Simulation summary

Compound & Case & Method & Remark & Quadrupole coupling C_Q of ¹⁷O [MHz] \\
\hline
InGaZnO4 in the amorphous phase & O atom (bonded to 2 In and 2 Zn; 3.08 Å from the defect) at interstitial H (charge -1; as a hydroxyl; nearest metals Ga at 2.2 Å, Zn at 2.3 Å, Ga at 2.7 Å, Ga at 2.7 Å and In at 3.0 Å) & LAK on r2SCAN geometries & such values missed their lab check; a learned potential made the glass; metals trap two of the electrons, and in HSE06 such forms are almost never as stable as charge +1 & 1.70 \\
In-Ga-Zn oxide (amorphous, 1:3:2 metal atomic ratio) & O atom (bonded to 2 Ga and 1 Zn; 2.97 Å from the defect) at an O vacancy (charge 0; the missing O was bonded to 3 Ga; nearest metals Ga at 1.4 Å, Ga at 1.7 Å, Ga at 1.9 Å, Zn at 3.5 Å and Zn at 3.5 Å) & HSE06 on r2SCAN geometries & such values missed their lab check; a learned potential made the glass & 5.32 \\